Simulation summary

| compound | space group | method | remark | maximum zone-center phonon frequency (no LO-TO splitting) [cm-1] |
|---|---|---|---|---|
| CrB-type YGe | - | optB88-vdW | without LO-TO splitting | 200 |
| tetragonal intermetallic Ba2Al | I4/mmm | PET-MAD-S 1.6 (machine-learned potential) | without LO-TO splitting | 166 |
| rhombohedral ordered K0.5Na0.5F | R-3m | DFT-PBEsol | without LO-TO splitting | 486 |
| orthorhombic ordered MoGe0.5Si1.5 | Amm2 | DFT-HSE06 | without LO-TO splitting | 425 |